Simulation summary

1. 4H-SiC, chromium-for-carbon substitution (CrC), on the 2a site with 4 Si neighbours at a mean 1.89 Å, in the growth that favours it most, with chemical potentials relative to the elements of -0.15 eV for Cr and -0.27 eV for C: r2SCAN with HSE06 band edges (remark: not checked against measurements) formation energy with Fermi level at valence band top (charge +2) 3.91 eV, formation energy with Fermi level at valence band top (charge +1) 4.63 eV, formation energy with Fermi level at valence band top (charge 0) 6.77 eV, formation energy with Fermi level at valence band top (charge -1) 9.66 eV, formation energy with Fermi level at valence band top (charge -2) 13.05 eV, formation energy with Fermi level in mid gap 6.20 eV